First-principles data

Formula & Space group & Case & Theory & Remark & Result & experimental value \\
\hline
(061)-oriented ThCoGe$_2$ surface & Cmcm & - & r²SCAN & on (061), next to Co & energy of H2's fragments side by side in r2SCAN -0.15 eV & - \\
Mg$_2$ZnO$_3$ & C2/c & - & HSE06 & - & computed band gap 4.57 eV & - \\
RbSr$_2$Y$_2$Ge$_2$O$_8$(AsO$_4$) & I4$_1$/acd & substitutional gallium impurity at the germanium site ($\mathrm{Ga_{Ge}}$) & the study of a defect (r²SCAN, against HSE06's band edges, with one trapped carrier's self-interaction removed) & - & dopant's formation energy in mid-gap 0.99 eV & - \\
Mn2ScSbO6 & R3 & - & r²SCAN+U & - & energy of formation -2.42 eV per atom & - \\
Zr$_2$VAl$_3$ & R$\bar{3}$m & - & r²SCAN & - & mean energy of a set of vacancies 2.70 eV & - \\
ThCr2Si2-type PrCo2P2(001) slab & - & - & RPBE & - & adsorption energy of H by RPBE -0.48 eV; adsorption energy of N by RPBE -0.36 eV; adsorption energy of H less that of N by RPBE -0.13 eV & - \\
Sc9Ti2Ta2C11 & P1 & - & r²SCAN & - & energy of formation -0.71 eV per atom & - \\
CaMg$_{15}$Ge$_{16}$AsN$_{31}$ & P1 & - & r²SCAN & - & bulk modulus 153 GPa & - \\
CsV$_7$O$_{16}$ & P$\bar{4}$ & - & r²SCAN & - & states at Fermi level 0.163 per eV per atom & - \\
RbMg$_6$(BF$_4$)F$_{12}$ & P2$_1$/m & - & HSE06 & - & computed band gap 9.05 eV & - \\
Tm$_2$BeO$_4$ & Pnma & - & HSE06 & 4f levels left out & computed least direct gap 5.79 eV; computed band gap with spin-orbit coupling 5.78 eV & - \\
Pb$_2$Sc$_5$Zr$_2$N$_6$ & P6$_3$/mmc & - & r²SCAN+rVV10 & - & surface energy of the lowest termination of the easiest face 0.37 J/m²; work function of the lowest termination of the easiest face 4.77 eV & - \\
LiMg$_7$Hg$_{23}$BS$_{32}$ & Cm & - & HSEsol & - & volume 23.7 Å³ per atom & - \\
barium cuprate & P4$_2$/mmc & element: O, temperature: 1200, vacancies: 2 & PET-OMat corrected by r²SCAN+U, by classical dynamics & - & log10 of O's tracer diffusion coefficient (or its upper limit) at 1200 K with 2% of its sites empty, in dynamics under a potential corrected by DFT -6.49 cm²/s; log ionic conductivity of O (or its upper limit) at 1200 K with 2% of its sites empty -0.95 log₁₀ of S/cm; activation energy of O's diffusion with 2% of its sites empty, in dynamics under a potential corrected by DFT 1.45 eV & - \\
HfV$_2$N$_3$ & P2/c & - & r²SCAN & - & bulk modulus 230 GPa & - \\
ZnBe$_8$(SeO$_5$)(SeO$_4$)$_8$ & P1 & - & derived from HSE06, and from the study of self-trapping (r²SCAN, with the carrier's self-interaction removed), with any spin-orbit correction & - & computed band gap, with any spin-orbit shift, less the depth of the self-trapped hole's level 1.84 eV & - \\
ordered Ge$_{0.5}$Si$_{0.5}$S$_2$ & I$\bar{4}$ & - & an optimally tuned hybrid (PBE-based) & - & tuned share of exact exchange at short range 30.7 %; spread of the Wannier function that it's tuned on 1.90 Å² & - \\
SnGe9 & P21 & - & r²SCAN+rVV10 & - & shear modulus 51 GPa; Young's modulus 122 GPa & - \\
Ir5Si3 & R-3m & - & MS2 & - & energy of formation -0.45 eV per atom & - \\
(110)-oriented WCo$_2$Zn surface & Fm$\bar{3}$m & - & r²SCAN & - & work function 4.79 eV & - \\
(11$\bar{2}$0)-oriented CuScS$_2$ surface & P3m1 & - & r²SCAN+rVV10 & - & surface energy 0.90 J/m² & - \\
MgZnGa2Al2Te2Se6 & C2 & - & r²SCAN+rVV10 & - & volume 26.0 Å³ per atom & - \\
titanium carbide & P6$_3$/mmc & - & r²SCAN & - & shear modulus 163 GPa; Young's modulus 404 GPa & TiC (Fm-3m): shear modulus 187 GPa (single-crystal shear modulus on the glide plane), Young's modulus 448 GPa (bulk value) \\
AuSc$_{23}$Se$_{24}$S$_{24}$ & P1 & - & r²SCAN & - & energy of formation -1.61 eV per atom & - \\